First-principles data

Compound  Space group  System  Functional  Minimum Nb–Nb separation [Å]
rhombohedral Nb₂Sb₁₂Te₂₁  R3̄  far configuration  r2SCAN+rVV10  6.522
monoclinic Pt₆NbAl₈  Cm  intermediate pair configuration  DFT-r2SCAN  4.127